Calculated properties

PBEsol on HSE06 geometries predicts that a Ge_C-O_C pair in cubic diamond (C) (charge -1, spin 1/2, about C1 symmetry, nucleus: O with 1 C at 1.31 Å and 1 Ge at 1.71 Å, part of the defect, 1.88 Å from the atom with the most spin) has an isotropic part of the ¹⁷O hyperfine tensor of -170 MHz, an anisotropic part b of the ¹⁷O hyperfine interaction (A∥ = a_iso + 2b) of -13.3 MHz and a N↑ − N↓ in the atom's Voronoi cell of 0.103 electrons.
PBEsol on r²SCAN+rVV10 geometries gives perovskite SrTiO3 with 4 Bi for Sr and 4 Sc for Ti in 8 formula units (one quasi-random cell, stress-free, space group Cc, pseudocubic axes a ≤ b ≤ c) (remark: not checked against measurements) a mean Born effective charge Z*_aa of Ti of 5.79 e, a ⟨Z*_bb⟩ of Ti of 5.51 e, a mean Born effective charge Z*_cc of Ti of 5.51 e, a mean Born effective charge Z*_aa of Sc of 4.15 e, a ⟨Z*_bb⟩ of Sc of 4.25 e and a mean Born effective charge Z*_cc of Sc of 4.25 e.
transition-state theory on r²SCAN+rVV10 gives the ligand transfer F* + SiHCl(CH3)2 → Cl* + SiHF(CH3)2, which hands Cl to a top Al atom (originally bonded to 5 F) on α-AlF3(11-20) slab (1.39 nm² cell) (remark: this method missed its lab check on barriers; a lower path may exist; the products lie above the transition state) a log10 of the rate of passing over the activation barrier in s⁻¹ per available site, gas reactant at 1 Torr, 150 °C of 2.2, a log10 of the rate of passing over the activation barrier in s⁻¹ per available site, gas reactant at 1 Torr, 250 °C of 1.8, a log10 of the rate of passing over the activation barrier in s⁻¹ per available site, gas reactant at 1 Torr, 350 °C of 1.5, a log10 of the rate coefficient in s⁻¹ for crossing the activation barrier from the adsorbed state, 150 °C of 3.3, a log10 of the rate coefficient in s⁻¹ for crossing the activation barrier from the adsorbed state, 250 °C of 5.0 and a log10 of the rate coefficient in s⁻¹ for crossing the activation barrier from the adsorbed state, 350 °C of 6.2.
r²SCAN+rVV10 predicts that an isolated slab with 6 metal-atom layers built from bulk P21/c Hf0.5Zr0.5O2 in the (-111) orientation (Hf and Zr in alternate planes, with 2 H2O taken up on each face, doped with 2 N for O and 1 O vacancy per 44 Å² cell, dopants in the outermost cation layer at the face with the higher vacuum level before doping) (remark: not checked against measurements; sensitive to the arrangement of H) has an average bond-vector distortion on doping, cation layer 1 counted from the higher-vacuum-level face of the undoped film of 0.34 Å, an average bond-vector distortion on doping, cation layer 2 counted from the higher-vacuum-level face of the undoped film of 0.06 Å, an average bond-vector distortion on doping, cation layer 3 counted from the higher-vacuum-level face of the undoped film of 0.02 Å, an average bond-vector distortion on doping, cation layer 4 counted from the higher-vacuum-level face of the undoped film of 0.01 Å, an average bond-vector distortion on doping, cation layer 5 counted from the higher-vacuum-level face of the undoped film of 0.00 Å and an average bond-vector distortion on doping, cation layer 6 counted from the higher-vacuum-level face of the undoped film of 0.00 Å.
ωB97M-V/SMD//B3LYP-D4 with no outer waters gives the dication [Rh(C2H3O2)(H2O)5]²⁺ in water (octahedral, singlet, ligand bound by 1 carboxyl O; ligand, in any protonation state: acetate) an orbital energy of the HOMO of -10.773 eV, an E(LUMO) (may correspond to a diffuse state) of -0.424 eV, a gas-to-solution transfer energy (continuum solvent model) of -942.9 kJ/mol and a molecular dipole moment referenced to the center of mass of 10.72 D.
LAK on r²SCAN geometries predicts that a Zn atom (bonded to 4 O; 2.80 Å from the defect) at interstitial H (charge -1; as a hydroxyl; nearest metals Ga at 2.4 Å, Zn at 2.4 Å, Zn at 2.8 Å, Zn at 3.0 Å and Zn at 3.1 Å) in amorphous Ga-Zn oxide (Ga:Zn = 1:5) (remark: such values missed their lab check; a learned potential made the glass; metals trap two of the electrons, and in HSE06 such forms are almost never as stable as charge +1; includes a lasting rearrangement of the glass) has a ⁶⁷Zn quadrupolar coupling constant C_Q of 9.0 MHz.
r²SCAN-D4//ωB97X-D3(BJ) predicts that the post-reaction complex of the ligand exchange MoH(O)2Cl + SiH4 → MoH2(O)2 + SiH3Cl in the gas phase (singlet) (remark: not checked against measurements) has a H − H(separated reactants) at 298 K of 37.8 kJ/mol.
r²SCAN ΔSCF on r²SCAN+rVV10 geometries gives a surface O atom (bonded to H and Si, and to Al of the adsorbate; level with the adsorbate-free surface's top heavy atom) beside intact adsorbed AlEt3 on amorphous SiO2 after drying, with 1.4 free OH/nm² and exposed, strained Si centers (coverage 0.69 per nm²) (remark: its lab check passed, but had no case like this; one small patch, and a learned potential made the glass; the surface is metastable, as it has a lower form; at best metastable, as a reacted form is lower) an O 1s core-level binding energy (CLBE, from the surface's pre-adsorption vacuum level, aligned to one measured peak) of 539.61 eV, an O 1s CLS relative to the substrate component of 1.44 eV, an initial-state part of BE(O 1s) − BE(substrate O 1s) of 1.15 eV and a final-state (screening) contribution to the O 1s binding energy shift from the substrate line of 0.29 eV.
LAK with a full core hole on r²SCAN geometries gives an O atom (neighbours Ga at 1.91 Å (which has 4 O), In at 2.18 Å (5 O), In at 2.22 Å (6 O), In at 2.23 Å (6 O)) in low-density amorphous InGaZnO4 (5.24 g/cm³) (defect-free, quenched sample 8, 1 eV broadening, energy scale calibrated to ZnO's measured peak) (remark: not checked against measurements; a learned potential made the glass) an O K-edge XANES peak height (absolute cross section, peak 1 of 2) of 1.04 Mb and an absolute height of the 2nd of 2 peaks in the oxygen K-edge absorption spectrum of 0.87 Mb.
LAK on r²SCAN geometries gives a Zn atom (bonded to 4 O; 3.70 Å from the defect) at an O vacancy holding one H (charge -1; as H on metal; the missing O was bonded to 1 Ga and 2 Zn; nearest metals Ga at 1.7 Å, Zn at 2.0 Å, Zn at 2.3 Å, Zn at 2.8 Å and Ga at 3.6 Å) in amorphous gallium zinc oxide with an atomic Ga:Zn ratio of 1:1 (remark: such values missed their lab check; a learned potential made the glass; it may ionize in a larger cell; metals trap two of the electrons) a ⁶⁷Zn quadrupolar coupling constant C_Q of -12.4 MHz.
PBE0-D3(BJ)//ωB97X-D3(BJ) predicts that the post-reaction complex of the ligand exchange Ga(CH3)3 + BBr3 → Ga(CH3)2Br + BBr2CH3 in the gas phase (singlet) (remark: not checked against measurements) has a H − H(separated reactants) at 298 K of -156.3 kJ/mol.
r²SCAN+rVV10 + harmonic transition-state theory on rescaled r²SCAN geometries and vibrations predicts that O interstitial migration in ZrN in Fm-3m, #225 (under 1 bar each of H2O and H2, as if the solution stayed dilute and no compound formed) (remark: not checked against measurements) has a log₁₀ of the permeability Φ (atoms m⁻¹ s⁻¹) at 100 °C of -31.0, a log₁₀ of the permeability Φ (atoms m⁻¹ s⁻¹) at 400 °C of -8.0 and a log₁₀ of the permeability Φ (atoms m⁻¹ s⁻¹) at 800 °C of 2.9.
RPBE predicts that Al-for-Ta substitution at the (10-11) twin interface in WC-type TaN (one solute atom per 0.90 nm²) (remark: not checked against measurements) has a change in ideal work of separation per segregant atom, Rice-Wang thermodynamic model, segregant at its most favourable site on either fracture surface (negative if embrittling) of -1.38 eV.
ωB97X-D3(BJ) predicts that the post-reaction complex of the ligand exchange Al(C2H5)Cl2 + Zn(C2H5)2 → Al(C2H5)2Cl + Zn(C2H5)Cl in the gas phase (singlet) has a ΔS with respect to the free reactants at 298 K and 1 bar of -186.9 J/(mol K), a Cl–Zn bond length (additional bond between the reactants) of 2.35 Å, an order of the additional chlorine-zinc bond between the two reacting species from Mayer analysis of 0.54 and a Hirshfeld charge of the first reactant fragment of -0.08 e.
r2SCAN gives C substituting for As at the As core of an intrinsic (vacancy-type) Frank partial in GaAs in F-43m, #216 (Burgers vector 1/3⟨111⟩, line along ⟨110⟩, fault plane (111), lowest core structure found, one defect per 16.0 Å of line) a C nearest-neighbour distance at the dislocation core (q = -1) of 2.00 Å, a net atomic charge of C at the dislocation core from Löwdin population analysis, charge state -1 of -0.78 e, a distance of the lowest-energy site from the dislocation core centre, charge state -1 of 5.5 Å and an excess Voronoi volume of its most stable site in the clean dislocation core, for charge state -1 of -5.8 %.
ωB97X-D3(BJ) gives the gas-phase reaction CoCp2 + SiCl(OSiH3)3 → CoCpCl + Si(OSiH3)3(cyclo[CHCHCHCHCH]) (second reactant: a molecular model of a chloride; surface modeled: silica) a quartet-path activation entropy (298 K, 1 bar) relative to the isolated reactants of -210.1 J/(mol K) and a zero-point contribution to the activation enthalpy from separated reactants, quartet path of 6.1 kJ/mol.